{"formula": "ScPt2In", "case": "(110) film, about 9 Å thick, with Ga for the outermost In", "xc": "DFT (PBEsol)", "average DOS within approximately ±0.2 eV of the Fermi level [states/eV per atom]": 0.424}
{"formula": "Ti2W", "sg": "P2_1/m, no. 11", "xc": "N12", "average DOS within approximately ±0.2 eV of the Fermi level [states/eV per atom]": 1.490}
{"formula": "Fe3Co3Pt2Ni2", "sg": "P4mm, no. 99", "xc": "HSE06 hybrid DFT", "average DOS within approximately ±0.2 eV of the Fermi level [states/eV per atom]": 0.258, "spin polarization near E_F [%]": -24.48, "maximum spin magnetic moment on a single atom [Bohr magnetons]": 3.343}
{"formula": "La3SnSb2", "sg": "Immm", "case": "(010) surface, 9.7 Å film", "xc": "AM05", "average DOS within approximately ±0.2 eV of the Fermi level [states/eV per atom]": 0.710}
{"formula": "ScPtCu", "sg": "I4mm, no. 107", "case": "(1 0 0) slab, 6.7 Å film", "xc": "DFT (PBEsol)", "average DOS within approximately ±0.2 eV of the Fermi level [states/eV per atom]": 0.595}
{"formula": "YIr4Ga6", "case": "(001) surface slab, about 9 Å thick (on the ordered crystal's own axes)", "xc": "vdW-DF2", "average DOS within approximately ±0.2 eV of the Fermi level [states/eV per atom]": 0.539}
{"formula": "CrIr", "sg": "P-6m2", "xc": "r2SCAN meta-GGA", "average DOS within approximately ±0.2 eV of the Fermi level [states/eV per atom]": 0.855, "average electron speed at the Fermi level [10⁵ m/s]": 4.235}
{"formula": "Hf2NiP", "sg": "P2_1/m, no. 11", "xc": "r2SCAN meta-GGA", "average DOS within approximately ±0.2 eV of the Fermi level [states/eV per atom]": 0.538}
{"formula": "ScCuB", "sg": "Cmcm, no. 63", "case": "(1 0 0) slab, 6.8 Å film", "xc": "HSE06 hybrid DFT", "average DOS within approximately ±0.2 eV of the Fermi level [states/eV per atom]": 0.405}
{"formula": "TaWMo", "sg": "Fmm2, no. 42", "xc": "rev-vdW-DF2", "average DOS within approximately ±0.2 eV of the Fermi level [states/eV per atom]": 0.495, "average electron speed at the Fermi level [10⁵ m/s]": 7.447}
{"formula": "Mg3ZnAl3Ge2", "sg": "P-62m", "xc": "r2SCAN-L", "average DOS within approximately ±0.2 eV of the Fermi level [states/eV per atom]": 0.232}
{"formula": "Fe5CoNi4", "sg": "P4/mmm, no. 123", "xc": "HSE06 hybrid DFT", "average DOS within approximately ±0.2 eV of the Fermi level [states/eV per atom]": 0.483, "spin polarization near E_F [%]": -61.26, "maximum spin magnetic moment on a single atom [Bohr magnetons]": 3.213}
{"formula": "ScTiIrNi", "sg": "F-43m, no. 216", "case": "(1 1 0) slab, 10.9 Å film", "xc": "DFT (PBEsol)", "average DOS within approximately ±0.2 eV of the Fermi level [states/eV per atom]": 0.808}
{"formula": "ordered TaW4.5Mo0.5", "case": "(10-10) surface slab, about 8 Å thick ({211} on the underlying cubic axes), with Co for the outermost W", "xc": "DFT (PBEsol)", "average DOS within approximately ±0.2 eV of the Fermi level [states/eV per atom]": 1.096, "spin polarization near E_F [%]": 4.42, "maximum spin magnetic moment on a single atom [Bohr magnetons]": 0.816}
{"formula": "LaYS2", "sg": "R-3m, no. 166", "case": "(11-20) slab, 5.9 Å film", "xc": "r2SCAN meta-GGA", "average DOS within approximately ±0.2 eV of the Fermi level [states/eV per atom]": 0.559}
{"formula": "ZnInGa", "sg": "C2/m", "case": "(001) surface, 6.0 Å film", "xc": "HSE03+SOC", "remark": "doubtful", "average DOS within approximately ±0.2 eV of the Fermi level [states/eV per atom]": 0.354}
{"formula": "LaRu2Si2N", "sg": "I4/mmm", "case": "(100) surface, 10.2 Å film", "xc": "HSE06 hybrid DFT", "average DOS within approximately ±0.2 eV of the Fermi level [states/eV per atom]": 0.273}
{"formula": "Hf2NiGeSi", "sg": "C2/m", "case": "(010) surface, 7.7 Å film", "xc": "r2SCAN meta-GGA", "average DOS within approximately ±0.2 eV of the Fermi level [states/eV per atom]": 0.709}
{"formula": "Ta4GaGeC2", "sg": "P-6m2, no. 187", "case": "(11-20) slab, 6.3 Å film", "xc": "r2SCAN+SOC", "average DOS within approximately ±0.2 eV of the Fermi level [states/eV per atom]": 0.459}
{"formula": "MoPt2Si2Ge", "case": "(010) surface slab, about 9 Å thick (on the ordered crystal's own axes)", "xc": "HSE06 hybrid DFT", "average DOS within approximately ±0.2 eV of the Fermi level [states/eV per atom]": 0.360}
{"formula": "Ta3Mo5", "sg": "I4mm", "case": "(100) surface, 4.5 Å film", "xc": "r2SCAN meta-GGA", "average DOS within approximately ±0.2 eV of the Fermi level [states/eV per atom]": 1.205}
{"formula": "UPt3", "sg": "P6_3/mmc, no. 194", "xc": "DFT (PBEsol)", "average DOS within approximately ±0.2 eV of the Fermi level [states/eV per atom]": 1.681, "spin polarization near E_F [%]": 68.61, "maximum spin magnetic moment on a single atom [Bohr magnetons]": 1.188, "experimental value": "ordered moment = 0.02 μB (for U, neutron diffraction)"}
{"formula": "Bi2Pd", "sg": "Fm-3m, no. 225", "case": "(1 1 0) slab, 11.9 Å film", "xc": "r2SCAN meta-GGA", "average DOS within approximately ±0.2 eV of the Fermi level [states/eV per atom]": 0.370}
{"formula": "Pt3Zn2", "sg": "P4/mmm", "xc": "BEEF-vdW", "average DOS within approximately ±0.2 eV of the Fermi level [states/eV per atom]": 0.459}